Calculated properties

r2SCAN+U gives perovskite CoInO3 (Pnma) (non-spin-polarized) a heat of formation of -1.49 eV/atom.
DFT (r2SCAN) predicts that MgBeSiO4 (Pc) has a heat of formation of -3.00 eV/atom.
DFT (r2SCAN) predicts that Sc4BBi2 (P-3m1) has a heat of formation of -0.66 eV/atom.
r2SCAN+rVV10 gives BeAl2Ge2As4 (C2) a heat of formation of -0.36 eV/atom.
r2SCAN+rVV10 predicts that ScGaSb2 (Cmcm) has a heat of formation of -0.50 eV/atom.
DFT (r2SCAN) predicts that YCu3Ge2 (P6/mmm) has a heat of formation of -0.26 eV/atom.
DFT (r2SCAN) predicts that Sc6Ir2B (Immm) has a heat of formation of -0.56 eV/atom.
hybrid DFT (HSE06) gives T′-lanthanum copper oxide (I4/mmm) a heat of formation of -2.73 eV/atom.